Simulation summary

| formula | space group | method | remark | compression modulus [GPa] | experiment |
|---|---|---|---|---|---|
| Hg6S3Te2Se | P31m | Stillinger-Weber (force field) | - | 54 | - |
| zinc-blende GaSb | F-43m | DFT-LDA | - | 56 | bulk modulus 56.43 GPa |
| B2 AuMn | Pm-3m | DFT (PBE) | not the ground state | 117 | - |
| ordered Cd0.25Mg0.75S0.75Se0.25 | P3m1 | PET-MAD-S 1.6+D3(BJ) (machine-learned potential) | - | 57 | - |